{"compound": "Ge(111):H (1 H per top Ge)", "system": "etch step (*Ge)GeF3 → *GeF + GeF2(g) (GeF2 leaving; once the site has reacted with 2 HF), 1.25 nm² surface cell", "method": "r2SCAN+rVV10", "remark": "may include the relief of strain in an etched pit", "length of the new germanium–fluorine bond in the reaction product [Å]": 1.79}